First-principles data

1. EuZn₇Ni₈(CN)₃₂ [C2]: r²SCAN density 2.33 g/cm³, energy above competing phases 247 meV/atom, cohesive energy 5.45 eV/atom